Calculated properties

Within HSE06 hybrid DFT, one N atom replacing one O atom in a-InGaZnO$_{4}$ at a reduced density of 5.53 g/cm³ (original O-site coordination: 1 Zn + 2 In at 1.96, 2.05 and 2.07 Å, respectively) (remark: a learned potential made the glass; not checked against measurements, and a related check on crystals missed; the RPA puts such levels lower in energy; one site in one model; includes a lasting rearrangement of the glass) is found to have a transition level below conduction band (+1/-1) of 1.07 eV.